ordered Ta0.5Nb0.5C in P-6m2, neutral vacant C site (next to 2 Nb and 3 Ta), supercell of 32 atoms
functional: DFT (LDA)
DOS near E_F (about ±0.4 eV): 0.393 states/eV per atom

NbHfN2 in P-3m1
functional: DFT (LDA)
DOS near E_F (about ±0.4 eV): 0.271 states/eV per atom

NbV2As in Ama2
functional: DFT (r2SCAN)
DOS near E_F (about ±0.4 eV): 0.611 states/eV per atom
mixing energy relative to V3As and Nb3As in the Pm-3n structure: 64.33 meV atom⁻¹

NiAl2 in P-3m1, Cd substituting for Al, 25% Cd
functional: DFT (LDA)
DOS near E_F (about ±0.4 eV): 0.490 states/eV per atom

NiMnP in P-62m
functional: DFT (r2SCAN)
DOS near E_F (about ±0.4 eV): 0.556 states/eV per atom
spin polarisation of the electronic states near the Fermi level: -14.76 %
maximum spin magnetic moment on a single atom: 3.108 μB

ordered Sn0.25Si1.25Ge0.5C in P1, neutral vacant Ge site (next to 4 Si), supercell of 24 atoms
functional: optB88-vdW
DOS near E_F (about ±0.4 eV): 0.135 states/eV per atom

breithauptite (nickel monoantimonide) in P63/mmc, (11-20)-oriented surface, 7.8 Å slab
functional: DFT-PBE
DOS near E_F (about ±0.4 eV): 0.653 states/eV per atom

AlSrSi in P-6m2, Si-site Ga, site fraction 1/8
functional: DFT-PBE
DOS near E_F (about ±0.4 eV): 0.352 states/eV per atom